When non-crystalline Ta2O5–Bi2O3–Nb2O5 (50 mol% Ta2O5, 26 mol% Bi2O3, 24 mol% Nb2O5) is calculated with r²SCAN+rVV10 (remark: a learned potential made the glass), the average Z*(Bi) is 4.40 e, the average Z*(Nb) is 6.07 e, the average Z*(O) is -2.51 e and the average Z*(Ta) is 6.01 e.

We ran r²SCAN+rVV10 on non-crystalline Hf0.57Si0.43O1.66N0.23 (remark: a learned potential made the glass) and found that its average Z*(Hf) is 4.72 e, its average Z*(N) is -2.50 e, its average Z*(O) is -2.18 e and its average Z*(Si) is 3.47 e.

We ran r²SCAN+rVV10 on amorphous Hf54La46 oxide (remark: a learned potential made the glass) and found that its average Z*(Hf) is 4.83 e, its average Z*(La) is 4.20 e and its average Z*(O) is -2.56 e.

When non-crystalline Ge22Te46Se32 (at.%) is calculated with r²SCAN+rVV10 (remark: a learned potential made the glass), the average Z*(Ge) is 2.40 e, the average Z*(Se) is -1.51 e and the average Z*(Te) is -0.08 e.

When amorphous Ta66Bi14La12Zr8 oxide is calculated with r²SCAN+rVV10 (remark: a learned potential made the glass), the average Z*(Bi) is 4.50 e, the average Z*(La) is 4.49 e, the average Z*(O) is -2.50 e, the average Z*(Ta) is 5.92 e and the average Z*(Zr) is 5.32 e.

We ran r²SCAN+rVV10 on non-crystalline Ga2O3–In2O3–ZnO–Al2O3 (61.5 mol% Ga2O3, 16.5 mol% In2O3, 16.5 mol% ZnO, 5.5 mol% Al2O3) (remark: a learned potential made the glass) and found that its average Z*(Al) is 2.84 e, its average Z*(Ga) is 2.94 e, its average Z*(In) is 3.24 e, its average Z*(O) is -2.00 e and its average Z*(Zn) is 2.11 e.

We ran r²SCAN+rVV10 on non-crystalline TiO2–Nb2O5–Sc2O3–ZrO2 (60 mol% TiO2, 26.7 mol% Nb2O5, 6.7 mol% Sc2O3, 6.7 mol% ZrO2) (remark: a learned potential made the glass) and found that its average Z*(Nb) is 6.14 e, its average Z*(O) is -2.56 e, its average Z*(Sc) is 4.30 e, its average Z*(Ti) is 5.16 e and its average Z*(Zr) is 5.70 e.

When amorphous Al50Sr32Ti18 oxide is calculated with r²SCAN+rVV10 (remark: a learned potential made the glass), the average Z*(Al) is 2.66 e, the average Z*(O) is -1.96 e, the average Z*(Sr) is 2.49 e and the average Z*(Ti) is 3.78 e.

When amorphous Sn56Si30In14 oxide is calculated with r²SCAN+rVV10 (remark: a learned potential made the glass), the average Z*(In) is 3.27 e, the average Z*(O) is -1.92 e, the average Z*(Si) is 3.35 e and the average Z*(Sn) is 3.98 e.

When non-crystalline Si0.72Ca0.28O1.32N0.27 is calculated with r²SCAN+rVV10 (remark: a learned potential made the glass), the average Z*(Ca) is 2.36 e, the average Z*(N) is -2.07 e, the average Z*(O) is -1.78 e and the average Z*(Si) is 3.12 e.

When non-crystalline Al2O3–GeO2 (57.5 mol% Al2O3, 42.5 mol% GeO2) is calculated with r²SCAN+rVV10 (remark: a learned potential made the glass), the average Z*(Al) is 2.83 e, the average Z*(Ge) is 3.39 e and the average Z*(O) is -1.83 e.

We ran r²SCAN+rVV10 on non-crystalline SnO2–Ga2O3–ZnO–SiO2 (39.5 mol% SnO2, 16.3 mol% Ga2O3, 30.2 mol% ZnO, 14 mol% SiO2) (remark: a learned potential made the glass) and found that its average Z*(Ga) is 2.96 e, its average Z*(O) is -1.96 e, its average Z*(Si) is 3.30 e, its average Z*(Sn) is 3.93 e and its average Z*(Zn) is 2.19 e.

When non-crystalline SiO2–B2O3–TiO2 (69.5 mol% SiO2, 19.8 mol% B2O3, 10.8 mol% TiO2) is calculated with r²SCAN+rVV10 (remark: a learned potential made the glass), the average Z*(B) is 2.30 e, the average Z*(O) is -1.64 e, the average Z*(Si) is 3.32 e and the average Z*(Ti) is 3.61 e.

When non-crystalline ZnO–SiO2 (74 mol% ZnO, 26 mol% SiO2) is calculated with r²SCAN+rVV10 (remark: a learned potential made the glass), the average Z*(O) is -1.86 e, the average Z*(Si) is 3.15 e and the average Z*(Zn) is 2.06 e.

We ran r²SCAN+rVV10 on non-crystalline Ta2O5–Nb2O5–La2O3 (60 mol% Ta2O5, 23 mol% Nb2O5, 17 mol% La2O3) (remark: a learned potential made the glass) and found that its average Z*(La) is 4.58 e, its average Z*(Nb) is 5.89 e, its average Z*(O) is -2.46 e and its average Z*(Ta) is 6.04 e.

When non-crystalline Si0.7Ca0.24Al0.06O0.41N0.88 is calculated with r²SCAN+rVV10 (remark: a learned potential made the glass), the average Z*(Al) is 2.66 e, the average Z*(Ca) is 2.40 e, the average Z*(N) is -2.35 e, the average Z*(O) is -2.01 e and the average Z*(Si) is 3.08 e.

When non-crystalline HfO2–Nb2O5 (71.8 mol% HfO2, 28.2 mol% Nb2O5) is calculated with r²SCAN+rVV10 (remark: a learned potential made the glass), the average Z*(Hf) is 5.24 e, the average Z*(Nb) is 5.70 e and the average Z*(O) is -2.46 e.

When non-crystalline Ge12Si15Te38Se35 (at.%) is calculated with r²SCAN+rVV10 (remark: a learned potential made the glass), the average Z*(Ge) is 2.07 e, the average Z*(Se) is -1.40 e, the average Z*(Si) is 2.36 e and the average Z*(Te) is -0.31 e.

When non-crystalline TiO2–Al2O3 (95.3 mol% TiO2, 4.7 mol% Al2O3) is calculated with r²SCAN+rVV10 (remark: a learned potential made the glass), the average Z*(Al) is 3.34 e, the average Z*(O) is -2.63 e and the average Z*(Ti) is 5.32 e.

We ran r²SCAN+rVV10 on non-crystalline Ge8As28Te40Se24 (at.%) (remark: a learned potential made the glass) and found that its average Z*(As) is 1.17 e, its average Z*(Ge) is 2.36 e, its average Z*(Se) is -1.43 e and its average Z*(Te) is -0.35 e.

When non-crystalline SnO2-ZnO-In2O3 (molar ratio 62.6:25.7:11.7) is calculated with r²SCAN+rVV10 (remark: a learned potential made the glass), the average Z*(In) is 3.32 e, the average Z*(O) is -2.07 e, the average Z*(Sn) is 4.01 e and the average Z*(Zn) is 2.20 e.

When amorphous In70Sn25Ge5 oxide is calculated with r²SCAN+rVV10 (remark: a learned potential made the glass), the average Z*(Ge) is 3.45 e, the average Z*(In) is 3.29 e, the average Z*(O) is -2.10 e and the average Z*(Sn) is 4.01 e.

When amorphous Hf47Zr28Ta13Al12 oxide is calculated with r²SCAN+rVV10 (remark: a learned potential made the glass), the average Z*(Al) is 3.16 e, the average Z*(Hf) is 4.99 e, the average Z*(O) is -2.45 e, the average Z*(Ta) is 5.89 e and the average Z*(Zr) is 5.12 e.

When non-crystalline HfO2–Y2O3 (82.4 mol% HfO2, 17.6 mol% Y2O3) is calculated with r²SCAN+rVV10 (remark: a learned potential made the glass), the average Z*(Hf) is 4.88 e, the average Z*(O) is -2.48 e and the average Z*(Y) is 3.89 e.

We ran r²SCAN+rVV10 on non-crystalline Ge44As24Se32 (at.%) (remark: a learned potential made the glass) and found that its average Z*(As) is -0.47 e, its average Z*(Ge) is 1.62 e and its average Z*(Se) is -1.91 e.

When non-crystalline HfO2–MgO (94 mol% HfO2, 6 mol% MgO) is calculated with r²SCAN+rVV10 (remark: a learned potential made the glass), the average Z*(Hf) is 5.00 e, the average Z*(Mg) is 2.19 e and the average Z*(O) is -2.49 e.

We ran r²SCAN+rVV10 on non-crystalline Ga12Ge11As28Se49 (at.%) (remark: a learned potential made the glass) and found that its average Z*(As) is 0.73 e, its average Z*(Ga) is 2.60 e, its average Z*(Ge) is 2.42 e and its average Z*(Se) is -1.61 e.

We ran r²SCAN+rVV10 on non-crystalline HfO2–Al2O3–ZrO2–La2O3 (68.2 mol% HfO2, 9.1 mol% Al2O3, 18.2 mol% ZrO2, 4.5 mol% La2O3) (remark: a learned potential made the glass) and found that its average Z*(Al) is 2.95 e, its average Z*(Hf) is 4.93 e, its average Z*(La) is 4.27 e, its average Z*(O) is -2.44 e and its average Z*(Zr) is 5.09 e.

When amorphous Si63B37 oxide is calculated with r²SCAN+rVV10 (remark: a learned potential made the glass), the average Z*(B) is 2.22 e, the average Z*(O) is -1.57 e and the average Z*(Si) is 3.21 e.

When non-crystalline ZrO2–TiO2 (62 mol% ZrO2, 38 mol% TiO2) is calculated with r²SCAN+rVV10 (remark: a learned potential made the glass), the average Z*(O) is -2.61 e, the average Z*(Ti) is 4.99 e and the average Z*(Zr) is 5.35 e.

We ran r²SCAN+rVV10 on non-crystalline Si0.4N0.5H0.1 (ρ = 2.869 g/cm³) (remark: a learned potential made the glass) and found that its average Z*(H) is -0.06 e, its average Z*(N) is -2.50 e and its average Z*(Si) is 3.14 e.

When non-crystalline SiO2–Al2O3–La2O3–SrO (61.7 mol% SiO2, 13 mol% Al2O3, 10.5 mol% La2O3, 14.8 mol% SrO) is calculated with r²SCAN+rVV10 (remark: a learned potential made the glass), the average Z*(Al) is 2.73 e, the average Z*(La) is 3.87 e, the average Z*(O) is -1.83 e, the average Z*(Si) is 3.18 e and the average Z*(Sr) is 2.47 e.